DFT results

At the PET-OMat-S (machine-learned potential) level, ZnSe [P63mc] (on the lattice of ZnS) shows a C44 of 18.87 GPa.

At the PET-OMAD-S (machine-learned potential) level, SnSi4C5 [P3m1] shows a C44 of 119.0 GPa.

According to r²SCAN+rVV10, Cu3Au-type Rh3Hf has a C44 of 168.1 GPa, a Poisson's ratio (Voigt–Reuss–Hill average) of 0.275, a polycrystalline longitudinal sound velocity of 5.593 km/s, a vt (polycrystal) of 3.115 km/s and a θD^el of 419.8 K. Measurements on Rh3Hf (Pm-3m) find a Debye temperature of 400 K (Cu3Au type, calorimetric, annealed 3 h at 1700 °C, low-temperature specific heat).

According to DFT-PBE, rhombohedral InCo4Fe2Sb [R-3m, No. 166] has a C44 of 46.63 GPa and a maximum local spin moment of 2.946 Bohr magnetons.